{"compound": "strontium gallate (SrGa2O4)", "space_group": "P21, #4", "method": "r2SCAN", "formation energy per atom [eV per atom]": -2.45}
{"compound": "Mn3Ru", "space_group": "Cmcm, #63", "method": "r2SCAN", "formation energy per atom [eV per atom]": -0.13}
{"compound": "zinc-blende aluminum arsenide", "method": "r2SCAN+rVV10", "formation energy per atom [eV per atom]": -0.61, "expt.": "formation enthalpy = -116.3 kJ/mol (298.15 K)"}
{"compound": "Na2AgIn3", "space_group": "Cm, #8", "method": "r2SCAN+rVV10", "formation energy per atom [eV per atom]": -0.16}
{"compound": "Bi3AsTe6", "space_group": "P21/m, #11", "method": "HSE06+D3", "formation energy per atom [eV per atom]": -0.12}
{"compound": "β-mercury peroxide", "method": "HSE06", "formation energy per atom [eV per atom]": 0.12}
{"compound": "ZnInAsTe", "space_group": "R3m, #160", "method": "HSE06+D3", "formation energy per atom [eV per atom]": -0.39}
{"compound": "cesium tetrafluoroberyllate (Cs2BeF4)", "space_group": "Pnma, #62", "method": "r2SCAN+rVV10", "formation energy per atom [eV per atom]": -3.36}
{"compound": "CeSnOS2", "space_group": "P4/nmm, #129", "method": "r2SCAN", "formation energy per atom [eV per atom]": -1.97}
{"compound": "TaCo6Al5", "space_group": "Cmmm, #65", "method": "r2SCAN", "formation energy per atom [eV per atom]": -0.49}
{"compound": "KLa2CuSe4", "space_group": "Cmcm", "method": "r2SCAN+rVV10", "formation energy per atom [eV per atom]": -1.82}
{"compound": "ScAl53N54", "space_group": "R3, #146", "method": "r2SCAN", "formation energy per atom [eV per atom]": -1.63}
{"compound": "Ba24Sr7PrO32", "space_group": "R3m, #160", "method": "r2SCAN0", "formation energy per atom [eV per atom]": -2.76}
{"compound": "Th2TiO6", "space_group": "P212121, #19", "method": "r2SCAN+U", "formation energy per atom [eV per atom]": -3.89}
{"compound": "La5Sb4S", "space_group": "R-3m, #166", "method": "r2SCAN+rVV10", "formation energy per atom [eV per atom]": -1.69}
{"compound": "SbSiTe3", "space_group": "R-3, #148", "method": "optB86b-vdW", "formation energy per atom [eV per atom]": -0.10}